Relaxed structures from a DFT study of IrCp(CO)2 adsorbed on Ir(111) precovered with 1.9 (Cp) per nm²

They can include metastable forms and reference structures, such as a clean host or a free molecule. Learned potentials proposed many of the starting structures, and made any amorphous part.

A slab (C22H20Ir151O2), relaxed in rev-vdW-DF2 with the first 100 atoms held:
195
Lattice="13.643 0 0 -6.8215 11.8152 0 0 0 30" pbc="T T F"
Ir 1.364 0.788 6
Ir 4.093 0.788 6
Ir 6.821 0.788 6
Ir 9.55 0.788 6
Ir 12.279 0.788 6
Ir 0 3.151 6
Ir 2.729 3.151 6
Ir 5.457 3.151 6
Ir 8.186 3.151 6
Ir 10.914 3.151 6
Ir -1.364 5.514 6
Ir 1.364 5.514 6
Ir 4.093 5.514 6
Ir 6.822 5.514 6
Ir 9.55 5.514 6
Ir -2.729 7.877 6
Ir 0 7.877 6
Ir 2.729 7.877 6
Ir 5.457 7.877 6
Ir 8.186 7.877 6
Ir -4.093 10.24 6
Ir -1.364 10.24 6
Ir 1.364 10.24 6
Ir 4.093 10.24 6
Ir 6.822 10.24 6
Ir 0 0 8.228
Ir 2.729 0 8.228
Ir 5.457 0 8.228
Ir 8.186 0 8.228
Ir 10.914 0 8.228
Ir -1.364 2.363 8.228
Ir 1.364 2.363 8.228
Ir 4.093 2.363 8.228
Ir 6.822 2.363 8.228
Ir 9.55 2.363 8.228
Ir -2.729 4.726 8.228
Ir 0 4.726 8.228
Ir 2.729 4.726 8.228
Ir 5.457 4.726 8.228
Ir 8.186 4.726 8.228
Ir -4.093 7.089 8.228
Ir -1.364 7.089 8.228
Ir 1.364 7.089 8.228
Ir 4.093 7.089 8.228
Ir 6.821 7.089 8.228
Ir -5.457 9.452 8.228
Ir -2.729 9.452 8.228
Ir 0 9.452 8.228
Ir 2.729 9.452 8.228
Ir 5.457 9.452 8.228
Ir 0 1.575 10.456
Ir 2.729 1.575 10.456
Ir 5.457 1.575 10.456
Ir 8.186 1.575 10.456
Ir 10.914 1.575 10.456
Ir -1.364 3.938 10.456
Ir 1.364 3.938 10.456
Ir 4.093 3.938 10.456
Ir 6.822 3.938 10.456
Ir 9.55 3.938 10.456
Ir -2.729 6.301 10.456
Ir 0 6.301 10.456
Ir 2.729 6.301 10.456
Ir 5.457 6.301 10.456
Ir 8.186 6.301 10.456
Ir -4.093 8.665 10.456
Ir -1.364 8.665 10.456
Ir 1.364 8.665 10.456
Ir 4.093 8.665 10.456
Ir 6.821 8.665 10.456
Ir -5.457 11.027 10.456
Ir -2.729 11.027 10.456
Ir 0 11.027 10.456
Ir 2.729 11.027 10.456
Ir 5.457 11.027 10.456
Ir 1.364 0.788 12.684
Ir 4.093 0.788 12.684
Ir 6.821 0.788 12.684
Ir 9.55 0.788 12.684
Ir 12.279 0.788 12.684
Ir 0 3.151 12.684
Ir 2.729 3.151 12.684
Ir 5.457 3.151 12.684
Ir 8.186 3.151 12.684
Ir 10.914 3.151 12.684
Ir -1.364 5.514 12.684
Ir 1.364 5.514 12.684
Ir 4.093 5.514 12.684
Ir 6.822 5.514 12.684
Ir 9.55 5.514 12.684
Ir -2.729 7.877 12.684
Ir 0 7.877 12.684
Ir 2.729 7.877 12.684
Ir 5.457 7.877 12.684
Ir 8.186 7.877 12.684
Ir -4.093 10.24 12.684
Ir -1.364 10.24 12.684
Ir 1.364 10.24 12.684
Ir 4.093 10.24 12.684
Ir 6.822 10.24 12.684
Ir 2.73 -0.001 14.903
Ir 8.187 0 14.909
Ir 9.531 2.336 14.877
Ir -1.365 2.377 14.915
Ir 1.371 2.362 14.891
Ir 4.101 2.361 14.908
Ir 6.838 2.38 14.94
Ir -2.716 4.734 14.93
Ir -0.011 4.732 14.903
Ir 2.735 4.745 14.916
Ir 5.474 4.727 14.932
Ir 8.187 4.717 14.89
Ir -4.09 7.093 14.903
Ir -1.376 7.081 14.901
Ir 1.361 7.074 14.917
Ir 4.092 7.084 14.909
Ir 6.804 7.065 14.914
Ir 5.453 9.447 14.885
Ir -5.459 9.465 14.897
Ir -2.727 9.474 14.893
Ir 0.003 9.458 14.894
Ir 2.733 9.454 14.916
Ir -6.814 11.802 14.907
Ir -1.365 11.81 14.928
Ir 4.074 11.802 14.9
Ir -0.016 1.569 17.042
Ir 5.458 1.621 17.049
Ir 10.925 1.575 17.029
Ir 1.379 3.917 17.047
Ir 8.172 6.382 17.042
Ir 1.324 8.642 17.029
Ir -4.082 8.656 17.035
Ir -1.373 8.675 17.049
Ir 6.822 8.679 17.04
Ir 2.721 1.601 17.148
Ir 4.099 3.911 17.059
Ir 9.584 3.891 17.052
Ir -0.047 6.305 17.14
Ir 4.112 8.683 17.11
Ir -0.005 10.986 17.12
Ir 5.461 11.014 17.056
Ir -2.74 6.332 17.223
Ir 2.692 6.298 17.237
Ir 8.191 1.555 17.253
Ir -1.367 3.88 17.313
Ir 5.455 6.308 17.295
Ir -5.498 11.029 17.274
Ir -2.72 11.03 17.27
Ir 2.749 11.004 17.268
Ir 6.873 3.964 17.371
C 2.701 1.007 19.195
Ir 8.826 5.138 19.192
C -0.612 5.953 19.171
C 2.835 7.284 19.223
C 4.051 8.155 19.169
C 0.498 11.201 19.175
C 1.517 0.093 19.275
C 3.887 0.098 19.27
C 7.47 0.862 19.253
C 8.86 1.216 19.314
C 7.164 3.945 19.336
C -0.569 4.464 19.251
C 3.23 5.905 19.303
C 4.712 5.867 19.34
C -2.089 6.284 19.283
C 5.201 7.214 19.289
C -4.862 10.541 19.316
C -3.372 10.544 19.311
C 1.892 10.675 19.257
C 2.823 11.768 19.316
C -1.893 3.933 19.447
H 0.341 3.93 19.547
H 6.681 1.499 19.643
H 1.872 7.644 19.588
H 0.56 0.431 19.676
H 4.828 0.443 19.695
H 6.152 7.531 19.714
H 2.094 9.693 19.678
H 2.707 1.89 19.847
H 9.233 2.134 19.77
H 11.588 2.93 19.848
H 5.224 5.044 19.825
H 2.631 5.117 19.761
H 0.069 6.504 19.84
H -2.325 7.242 19.762
H 4.08 9.048 19.805
H -5.428 9.72 19.757
H -2.8 9.728 19.755
H -0.256 10.726 19.815
H 3.821 11.707 19.755
C -2.792 5.071 19.863
O 6.659 3.492 20.325
C 8.389 6.301 20.576
H -2.858 5.097 20.968
O 8.155 7.116 21.377

A slab (C22H20Ir151O2), relaxed in rev-vdW-DF2 with the first 100 atoms held:
195
Lattice="13.643 0 0 -6.8215 11.8152 0 0 0 30" pbc="T T F"
Ir 1.364 0.788 6
Ir 4.093 0.788 6
Ir 6.821 0.788 6
Ir 9.55 0.788 6
Ir 12.279 0.788 6
Ir 0 3.151 6
Ir 2.729 3.151 6
Ir 5.457 3.151 6
Ir 8.186 3.151 6
Ir 10.914 3.151 6
Ir -1.364 5.514 6
Ir 1.364 5.514 6
Ir 4.093 5.514 6
Ir 6.822 5.514 6
Ir 9.55 5.514 6
Ir -2.729 7.877 6
Ir 0 7.877 6
Ir 2.729 7.877 6
Ir 5.457 7.877 6
Ir 8.186 7.877 6
Ir -4.093 10.24 6
Ir -1.364 10.24 6
Ir 1.364 10.24 6
Ir 4.093 10.24 6
Ir 6.822 10.24 6
Ir 0 0 8.228
Ir 2.729 0 8.228
Ir 5.457 0 8.228
Ir 8.186 0 8.228
Ir 10.914 0 8.228
Ir -1.364 2.363 8.228
Ir 1.364 2.363 8.228
Ir 4.093 2.363 8.228
Ir 6.822 2.363 8.228
Ir 9.55 2.363 8.228
Ir -2.729 4.726 8.228
Ir 0 4.726 8.228
Ir 2.729 4.726 8.228
Ir 5.457 4.726 8.228
Ir 8.186 4.726 8.228
Ir -4.093 7.089 8.228
Ir -1.364 7.089 8.228
Ir 1.364 7.089 8.228
Ir 4.093 7.089 8.228
Ir 6.821 7.089 8.228
Ir -5.457 9.452 8.228
Ir -2.729 9.452 8.228
Ir 0 9.452 8.228
Ir 2.729 9.452 8.228
Ir 5.457 9.452 8.228
Ir 0 1.575 10.456
Ir 2.729 1.575 10.456
Ir 5.457 1.575 10.456
Ir 8.186 1.575 10.456
Ir 10.914 1.575 10.456
Ir -1.364 3.938 10.456
Ir 1.364 3.938 10.456
Ir 4.093 3.938 10.456
Ir 6.822 3.938 10.456
Ir 9.55 3.938 10.456
Ir -2.729 6.301 10.456
Ir 0 6.301 10.456
Ir 2.729 6.301 10.456
Ir 5.457 6.301 10.456
Ir 8.186 6.301 10.456
Ir -4.093 8.665 10.456
Ir -1.364 8.665 10.456
Ir 1.364 8.665 10.456
Ir 4.093 8.665 10.456
Ir 6.821 8.665 10.456
Ir -5.457 11.027 10.456
Ir -2.729 11.027 10.456
Ir 0 11.027 10.456
Ir 2.729 11.027 10.456
Ir 5.457 11.027 10.456
Ir 1.364 0.788 12.684
Ir 4.093 0.788 12.684
Ir 6.821 0.788 12.684
Ir 9.55 0.788 12.684
Ir 12.279 0.788 12.684
Ir 0 3.151 12.684
Ir 2.729 3.151 12.684
Ir 5.457 3.151 12.684
Ir 8.186 3.151 12.684
Ir 10.914 3.151 12.684
Ir -1.364 5.514 12.684
Ir 1.364 5.514 12.684
Ir 4.093 5.514 12.684
Ir 6.822 5.514 12.684
Ir 9.55 5.514 12.684
Ir -2.729 7.877 12.684
Ir 0 7.877 12.684
Ir 2.729 7.877 12.684
Ir 5.457 7.877 12.684
Ir 8.186 7.877 12.684
Ir -4.093 10.24 12.684
Ir -1.364 10.24 12.684
Ir 1.364 10.24 12.684
Ir 4.093 10.24 12.684
Ir 6.822 10.24 12.684
Ir 0 0.007 14.908
Ir 2.71 0.001 14.903
Ir 8.187 0.001 14.911
Ir -1.36 2.371 14.926
Ir 1.341 2.358 14.904
Ir 4.09 2.373 14.901
Ir 6.837 2.365 14.896
Ir 9.545 2.37 14.926
Ir -0.008 4.719 14.894
Ir 2.731 4.737 14.9
Ir 5.453 4.738 14.898
Ir 8.205 4.715 14.906
Ir 10.909 4.728 14.91
Ir -4.081 7.082 14.906
Ir -1.376 7.087 14.91
Ir 1.387 7.077 14.94
Ir 4.093 7.086 14.9
Ir 6.801 7.076 14.932
Ir -5.455 9.47 14.902
Ir -2.726 9.457 14.873
Ir 0.003 9.466 14.897
Ir 2.729 9.471 14.9
Ir 5.456 9.461 14.891
Ir -1.349 11.809 14.911
Ir 4.089 11.81 14.922
Ir 2.757 1.606 17.036
Ir 5.425 1.606 17.04
Ir 10.914 1.581 17.027
Ir 8.178 6.32 17.042
Ir 1.352 8.663 17.037
Ir 6.846 8.665 17.037
Ir 1.346 3.948 17.068
Ir 4.088 3.924 17.081
Ir 6.82 3.935 17.063
Ir -1.348 3.958 17.144
Ir 0.004 6.318 17.052
Ir -4.073 8.69 17.058
Ir -1.391 8.688 17.062
Ir 4.095 8.693 17.051
Ir -2.732 11.015 17.062
Ir 5.456 11.01 17.131
Ir 8.156 1.593 17.151
Ir 0.002 1.593 17.279
Ir 9.529 3.945 17.288
Ir 2.67 6.326 17.329
Ir 5.51 6.347 17.306
Ir -2.723 6.355 17.275
Ir -5.422 11.015 17.28
Ir -0.052 11.029 17.279
Ir 2.735 11.022 17.265
C 8.148 0.98 19.197
C -1.853 4.268 19.194
C 2.602 6.641 19.241
C 5.484 6.822 19.197
C 5.953 11.27 19.187
C 6.97 0.056 19.28
C 9.34 0.076 19.264
C 12.963 0.938 19.267
C 0.724 1.247 19.316
C 10.405 3.703 19.276
C 9.444 4.776 19.314
C -2.042 5.751 19.274
C -3.446 6.062 19.314
C 0.605 10.507 19.313
C 2.092 10.519 19.306
C 7.333 10.704 19.274
C -5.349 11.773 19.32
Ir 4.16 5.239 19.401
H 6.014 0.38 19.695
H 10.286 0.413 19.688
H 12.2 1.592 19.689
H 10.214 2.721 19.711
H -1.261 6.403 19.671
H -3.865 6.97 19.749
H 0.045 9.674 19.739
H 2.666 9.701 19.745
H 7.506 9.702 19.669
H 1.129 2.151 19.771
H 3.497 2.283 19.788
H -1.085 3.835 19.849
H 8.451 4.699 19.761
H 5.194 10.807 19.83
H -4.356 11.683 19.764
H 8.144 1.851 19.867
O 5.948 7.549 20.025
H 6.071 2.993 20.105
O 2.035 7.22 20.118
C 3.847 3.134 20.367
C 5.215 3.511 20.533
H 1.951 4.141 21.05
C 3.038 4.125 21.01
C 5.251 4.714 21.317
C 3.912 5.089 21.63
H 6.143 5.268 21.597
H 3.6 5.967 22.19

A slab (C22H20Ir151O2), relaxed in rev-vdW-DF2 with the first 100 atoms held:
195
Lattice="13.643 0 0 -6.8215 11.8152 0 0 0 30" pbc="T T F"
Ir 1.364 0.788 6
Ir 4.093 0.788 6
Ir 6.821 0.788 6
Ir 9.55 0.788 6
Ir 12.279 0.788 6
Ir 0 3.151 6
Ir 2.729 3.151 6
Ir 5.457 3.151 6
Ir 8.186 3.151 6
Ir 10.914 3.151 6
Ir -1.364 5.514 6
Ir 1.364 5.514 6
Ir 4.093 5.514 6
Ir 6.822 5.514 6
Ir 9.55 5.514 6
Ir -2.729 7.877 6
Ir 0 7.877 6
Ir 2.729 7.877 6
Ir 5.457 7.877 6
Ir 8.186 7.877 6
Ir -4.093 10.24 6
Ir -1.364 10.24 6
Ir 1.364 10.24 6
Ir 4.093 10.24 6
Ir 6.822 10.24 6
Ir 0 0 8.228
Ir 2.729 0 8.228
Ir 5.457 0 8.228
Ir 8.186 0 8.228
Ir 10.914 0 8.228
Ir -1.364 2.363 8.228
Ir 1.364 2.363 8.228
Ir 4.093 2.363 8.228
Ir 6.822 2.363 8.228
Ir 9.55 2.363 8.228
Ir -2.729 4.726 8.228
Ir 0 4.726 8.228
Ir 2.729 4.726 8.228
Ir 5.457 4.726 8.228
Ir 8.186 4.726 8.228
Ir -4.093 7.089 8.228
Ir -1.364 7.089 8.228
Ir 1.364 7.089 8.228
Ir 4.093 7.089 8.228
Ir 6.821 7.089 8.228
Ir -5.457 9.452 8.228
Ir -2.729 9.452 8.228
Ir 0 9.452 8.228
Ir 2.729 9.452 8.228
Ir 5.457 9.452 8.228
Ir 0 1.575 10.456
Ir 2.729 1.575 10.456
Ir 5.457 1.575 10.456
Ir 8.186 1.575 10.456
Ir 10.914 1.575 10.456
Ir -1.364 3.938 10.456
Ir 1.364 3.938 10.456
Ir 4.093 3.938 10.456
Ir 6.822 3.938 10.456
Ir 9.55 3.938 10.456
Ir -2.729 6.301 10.456
Ir 0 6.301 10.456
Ir 2.729 6.301 10.456
Ir 5.457 6.301 10.456
Ir 8.186 6.301 10.456
Ir -4.093 8.665 10.456
Ir -1.364 8.665 10.456
Ir 1.364 8.665 10.456
Ir 4.093 8.665 10.456
Ir 6.821 8.665 10.456
Ir -5.457 11.027 10.456
Ir -2.729 11.027 10.456
Ir 0 11.027 10.456
Ir 2.729 11.027 10.456
Ir 5.457 11.027 10.456
Ir 1.364 0.788 12.684
Ir 4.093 0.788 12.684
Ir 6.821 0.788 12.684
Ir 9.55 0.788 12.684
Ir 12.279 0.788 12.684
Ir 0 3.151 12.684
Ir 2.729 3.151 12.684
Ir 5.457 3.151 12.684
Ir 8.186 3.151 12.684
Ir 10.914 3.151 12.684
Ir -1.364 5.514 12.684
Ir 1.364 5.514 12.684
Ir 4.093 5.514 12.684
Ir 6.822 5.514 12.684
Ir 9.55 5.514 12.684
Ir -2.729 7.877 12.684
Ir 0 7.877 12.684
Ir 2.729 7.877 12.684
Ir 5.457 7.877 12.684
Ir 8.186 7.877 12.684
Ir -4.093 10.24 12.684
Ir -1.364 10.24 12.684
Ir 1.364 10.24 12.684
Ir 4.093 10.24 12.684
Ir 6.822 10.24 12.684
Ir 12.282 2.347 14.896
Ir 1.37 2.366 14.908
Ir 4.098 2.37 14.92
Ir 6.816 2.354 14.894
Ir 9.564 2.361 14.919
Ir -2.73 4.741 14.896
Ir 0.003 4.719 14.9
Ir 2.73 4.725 14.905
Ir 5.439 4.715 14.898
Ir 8.18 4.735 14.894
Ir -1.381 7.084 14.916
Ir 1.379 7.095 14.918
Ir 4.079 7.074 14.889
Ir 6.825 7.078 14.915
Ir 9.549 7.086 14.906
Ir -5.451 9.448 14.894
Ir -2.731 9.463 14.921
Ir 0.002 9.468 14.913
Ir 2.735 9.46 14.899
Ir 5.458 9.469 14.914
Ir -4.082 11.804 14.911
Ir -1.364 11.809 14.909
Ir 1.348 11.811 14.893
Ir 6.811 11.811 14.898
Ir 10.932 0.011 14.961
Ir 2.706 1.552 17.031
Ir 8.206 1.583 17.038
Ir 9.528 3.922 17.038
Ir -1.358 3.965 17.044
Ir -0.021 6.311 17.049
Ir 5.457 6.305 17.034
Ir -1.336 8.647 17.038
Ir 0.005 1.554 17.099
Ir 5.478 1.597 17.129
Ir 1.341 3.936 17.122
Ir 6.812 3.927 17.051
Ir 4.105 8.649 17.06
Ir -4.128 8.667 17.14
Ir 1.377 8.673 17.087
Ir 6.809 8.676 17.051
Ir -5.459 11.007 17.06
Ir 2.723 11.03 17.107
Ir 10.882 1.619 17.327
Ir 4.097 3.928 17.268
Ir -2.711 6.302 17.286
Ir 2.715 6.333 17.271
Ir 8.142 6.277 17.255
Ir -2.761 11.026 17.283
Ir 0.028 11.024 17.265
Ir 5.488 11.007 17.352
C -0.471 1.427 19.139
C 5.491 1.052 19.183
C 11.899 2.205 19.193
C 1.81 4.23 19.176
C -4.206 8.058 19.188
C 6.664 0.126 19.26
C 4.294 0.158 19.269
C 3.182 3.642 19.258
C 4.162 4.693 19.315
C 2.024 5.708 19.264
C 8.792 5.753 19.292
C 10.28 5.814 19.308
C 3.431 5.988 19.314
C 8.292 7.1 19.259
C -2.981 7.201 19.279
Ir 3.747 10.012 19.287
C -2.101 10.604 19.311
C -0.619 10.581 19.302
C 5.922 11.813 19.348
H -1.74 3.274 19.438
C 10.789 1.33 19.483
H 3.341 0.492 19.684
H 7.627 0.452 19.658
H 3.344 2.646 19.668
H 8.249 4.906 19.713
H 1.26 6.376 19.666
H 7.332 7.395 19.68
H -2.043 7.57 19.698
H -0.07 9.753 19.744
H 0.363 1.789 19.758
H 5.517 1.94 19.827
H 1.036 3.8 19.823
H 5.149 4.595 19.77
H -2.77 5.034 19.786
H 3.855 6.888 19.751
H -4.287 8.929 19.849
H -2.664 9.816 19.802
H 6.662 11.164 19.831
H 9.852 1.703 19.905
C 11.376 0.034 19.975
C 4.954 9.018 20.333
C 2.395 9.956 20.566
O 5.686 8.421 21.01
H 11.382 0.011 21.08
O 1.617 9.894 21.432

A slab (C22H20Ir151O2), relaxed in rev-vdW-DF2 with the first 100 atoms held:
195
Lattice="13.643 0 0 -6.8215 11.8152 0 0 0 30" pbc="T T F"
Ir 1.364 0.788 6
Ir 4.093 0.788 6
Ir 6.821 0.788 6
Ir 9.55 0.788 6
Ir 12.279 0.788 6
Ir 0 3.151 6
Ir 2.729 3.151 6
Ir 5.457 3.151 6
Ir 8.186 3.151 6
Ir 10.914 3.151 6
Ir -1.364 5.514 6
Ir 1.364 5.514 6
Ir 4.093 5.514 6
Ir 6.822 5.514 6
Ir 9.55 5.514 6
Ir -2.729 7.877 6
Ir 0 7.877 6
Ir 2.729 7.877 6
Ir 5.457 7.877 6
Ir 8.186 7.877 6
Ir -4.093 10.24 6
Ir -1.364 10.24 6
Ir 1.364 10.24 6
Ir 4.093 10.24 6
Ir 6.822 10.24 6
Ir 0 0 8.228
Ir 2.729 0 8.228
Ir 5.457 0 8.228
Ir 8.186 0 8.228
Ir 10.914 0 8.228
Ir -1.364 2.363 8.228
Ir 1.364 2.363 8.228
Ir 4.093 2.363 8.228
Ir 6.822 2.363 8.228
Ir 9.55 2.363 8.228
Ir -2.729 4.726 8.228
Ir 0 4.726 8.228
Ir 2.729 4.726 8.228
Ir 5.457 4.726 8.228
Ir 8.186 4.726 8.228
Ir -4.093 7.089 8.228
Ir -1.364 7.089 8.228
Ir 1.364 7.089 8.228
Ir 4.093 7.089 8.228
Ir 6.821 7.089 8.228
Ir -5.457 9.452 8.228
Ir -2.729 9.452 8.228
Ir 0 9.452 8.228
Ir 2.729 9.452 8.228
Ir 5.457 9.452 8.228
Ir 0 1.575 10.456
Ir 2.729 1.575 10.456
Ir 5.457 1.575 10.456
Ir 8.186 1.575 10.456
Ir 10.914 1.575 10.456
Ir -1.364 3.938 10.456
Ir 1.364 3.938 10.456
Ir 4.093 3.938 10.456
Ir 6.822 3.938 10.456
Ir 9.55 3.938 10.456
Ir -2.729 6.301 10.456
Ir 0 6.301 10.456
Ir 2.729 6.301 10.456
Ir 5.457 6.301 10.456
Ir 8.186 6.301 10.456
Ir -4.093 8.665 10.456
Ir -1.364 8.665 10.456
Ir 1.364 8.665 10.456
Ir 4.093 8.665 10.456
Ir 6.821 8.665 10.456
Ir -5.457 11.027 10.456
Ir -2.729 11.027 10.456
Ir 0 11.027 10.456
Ir 2.729 11.027 10.456
Ir 5.457 11.027 10.456
Ir 1.364 0.788 12.684
Ir 4.093 0.788 12.684
Ir 6.821 0.788 12.684
Ir 9.55 0.788 12.684
Ir 12.279 0.788 12.684
Ir 0 3.151 12.684
Ir 2.729 3.151 12.684
Ir 5.457 3.151 12.684
Ir 8.186 3.151 12.684
Ir 10.914 3.151 12.684
Ir -1.364 5.514 12.684
Ir 1.364 5.514 12.684
Ir 4.093 5.514 12.684
Ir 6.822 5.514 12.684
Ir 9.55 5.514 12.684
Ir -2.729 7.877 12.684
Ir 0 7.877 12.684
Ir 2.729 7.877 12.684
Ir 5.457 7.877 12.684
Ir 8.186 7.877 12.684
Ir -4.093 10.24 12.684
Ir -1.364 10.24 12.684
Ir 1.364 10.24 12.684
Ir 4.093 10.24 12.684
Ir 6.822 10.24 12.684
Ir 0.002 0 14.91
Ir -1.363 2.369 14.913
Ir 1.354 2.359 14.895
Ir 4.088 2.369 14.897
Ir 6.828 2.368 14.878
Ir 9.553 2.38 14.905
Ir -2.732 4.731 14.909
Ir -0.01 4.725 14.894
Ir 2.728 4.736 14.899
Ir 5.449 4.739 14.896
Ir 8.202 4.721 14.9
Ir -4.076 7.088 14.902
Ir 1.381 7.072 14.932
Ir 4.095 7.083 14.9
Ir 6.801 7.078 14.937
Ir 2.728 9.449 14.878
Ir -5.454 9.469 14.901
Ir -2.716 9.46 14.908
Ir -0.016 9.46 14.91
Ir 5.461 9.469 14.895
Ir -4.107 11.806 14.927
Ir -1.365 11.805 14.906
Ir 1.344 11.809 14.914
Ir 4.107 11.812 14.904
Ir -1.383 7.106 14.953
Ir 2.759 1.608 17.042
Ir 5.458 1.63 17.047
Ir 10.882 1.558 17.031
Ir 0.015 6.285 17.049
Ir 8.182 6.317 17.04
Ir -4.107 8.667 17.044
Ir 1.402 8.679 17.041
Ir 6.841 8.666 17.036
Ir 0.006 1.598 17.139
Ir 8.172 1.587 17.069
Ir -1.348 3.936 17.145
Ir 1.345 3.934 17.072
Ir 4.088 3.923 17.077
Ir 6.825 3.923 17.061
Ir 4.073 8.701 17.055
Ir -2.723 11.046 17.123
Ir 2.73 11.025 17.055
Ir 9.518 3.904 17.277
Ir -2.736 6.311 17.277
Ir 2.678 6.325 17.34
Ir 5.512 6.335 17.303
Ir -1.351 8.66 17.263
Ir -5.436 11.034 17.276
Ir 5.417 11.031 17.267
Ir 0.036 11.077 17.279
C -0.015 1.013 19.187
C -1.879 4.215 19.192
C 2.625 6.653 19.247
C 5.553 6.738 19.205
C -2.215 10.756 19.183
C 1.16 0.089 19.268
C 12.435 0.112 19.266
C 10.395 3.617 19.269
C 9.407 4.664 19.311
C -2.104 5.694 19.273
C 10.126 5.967 19.31
C -0.595 8.991 19.302
C -2.002 9.278 19.263
C 0.134 10.288 19.31
C 7.529 10.54 19.313
C 6.04 10.555 19.311
C -0.843 11.341 19.271
Ir 4.154 5.213 19.398
H 2.108 0.426 19.69
H 6.152 0.525 19.672
H 11.48 0.453 19.669
H 3.492 2.267 19.727
H 10.224 2.616 19.669
H -1.347 6.35 19.704
H -0.14 8.105 19.743
H -2.767 8.621 19.68
H 5.466 9.739 19.75
H -0.003 1.894 19.842
H -1.106 3.794 19.848
H 8.415 4.562 19.752
H 9.67 6.853 19.756
H -5.561 9.712 19.759
H 1.126 10.377 19.752
H -2.985 11.182 19.839
O 6.081 7.401 20.049
O 2.074 7.235 20.132
H 6.054 2.993 20.17
C 3.816 3.109 20.335
C 5.173 3.496 20.565
H 1.882 4.088 20.933
C 2.97 4.084 20.951
C 5.161 4.688 21.367
C 3.808 5.049 21.621
H 6.035 5.25 21.688
H 3.464 5.921 22.169
